harmonic transition-state theory on rev-vdW-DF2 gives H$_{2}$O_ads + O_ads → 2 OH_ads over Al$_{3}$Ti(110) with Al termination (remark: this method missed its lab check on barriers) a log10 of the forward reaction rate per site in s⁻¹ at unit coverages and 200 °C of 11.2, a log10 of the forward reaction rate per site in s⁻¹ at unit coverages and 300 °C of 11.3, a log10 of the forward reaction rate per site in s⁻¹ at unit coverages and 400 °C of 11.4 and a common logarithm of the rate constant of the back reaction in s⁻¹ per site, at 300 °C and unit coverages of 10.3. r2SCAN+rVV10 predicts that the 180° domain wall on (110) in polar orthorhombic (Pca21) Hf0.5Zr0.5O2 (with the tetragonal pattern reversed and the polar layers in register, cations ordered in planes that alternate along c) has a mean Hf bond length in the bulk-like region of a domain of 2.144 Å, a mean Zr bond length in the bulk-like region of a domain of 2.160 Å, an avg. Zr bond length, DW region of 2.161 Å, an avg. Hf bond length, DW region of 2.144 Å, a d$_{mean}$(Hf) at the domain-wall-motion transition state of 2.174 Å and a d$_{mean}$(Zr) at the domain-wall-motion transition state of 2.186 Å. RPBE//rev-vdW-DF2 predicts that the reaction Ta((CH3)3CN)N* → TaN* + (CH3)3CN* on N-terminated ε-TaN(10-11) (remark: no saddle, and the path may rise further) has a barrier along the proposed path, relative to the adsorbed reactant of 1.54 eV. RPBE//r2SCAN+rVV10 predicts that the etch step (*N)2(*NH)Ge(NH2) + HF(g) → (*N)2(*NH)GeF + NH3(g) (HF replacing NH2; Ge in place of the reacting Si atom) on β-Si$_{3}$N$_{4}$(0001) (NH$_{2}$: 6.0 nm⁻², NH: 6.0 nm⁻²) (1.50 nm² slab model) (remark: not checked against measurements) has an adsorption energy E$_{ads}$ before reaction (negative = exothermic) of -0.52 eV, an energy of the separated products relative to the separated reactants of -0.80 eV, an energy change on forming the adsorbed products from the separated reactants of -0.86 eV and an E$_{des}$ of the gaseous product of 0.06 eV.